First-principles data

[rev-vdW-DF2] Ir(acac)(CO) adsorbed on Ir(100), acac: acetylacetonate: iridium–carbon bond length in the adsorbate = 1.85 Å